DFT results

Within HSE, scheelite-type barium tungstate is found to have a theoretical energy gap of 6.4 eV. CdScSe2 (R-3m) was studied in HSE, where its theoretical energy gap equals 0.0 eV. ordered Hf<sub>0.5</sub>Zr<sub>0.5</sub>RuSb (#115) (uniaxial [110] strain of +2.4%, laterally clamped) was studied in HSEsol, where its theoretical energy gap equals 0.0 eV. Within r²SCAN, MnP-type vanadium monosulfide (-1% isotropic strain within the (001) plane) is found to have a theoretical energy gap of 0.0 eV. the Ta-Zn-Al compound TaZnAl<sub>2</sub> (#123) was studied in rev-vdW-DF2, where its theoretical energy gap equals 0.0 eV. magnesium lead selenide (MgPb<sub>4</sub>Se<sub>5</sub>) (#160) was studied in GW (G₀W₀@r²SCAN), where its theoretical energy gap equals 1.2 eV. Within GGA-PBEsol, the In-Zn compound InZn<sub>2</sub> (#12) is found to have a theoretical energy gap of 0.0 eV. Within r²SCAN50, Ga<sub>2</sub>In<sub>5</sub>P<sub>3</sub>As<sub>4</sub> (#160) is found to have a theoretical energy gap of 2.8 eV. Rb4KH5 (R-3m) (on the lattice of Cs4KH5) was studied in LDA, where its theoretical energy gap equals 2.6 eV. indium gallium oxide (InGaO<sub>3</sub>) (#36) (-0.75% uniaxial strain parallel to [100]) was studied in r²SCAN+D3(BJ), where its theoretical energy gap equals 2.3 eV. Measurements on unstrained InGaO3 (β-Ga2O3 type, C2/m) find a band gap of 3.3 eV (approximate). rubidium hydrosulfide (RbHS) (#11) (lattice fixed to that of KHS) was studied in DD-RSH-CAM, where its theoretical energy gap equals 6.1 eV. Within evGW@r²SCAN, strontium calcium lead selenide (SrCa<sub>2</sub>PbSe<sub>4</sub>) (#10) is found to have a theoretical energy gap of 3.5 eV.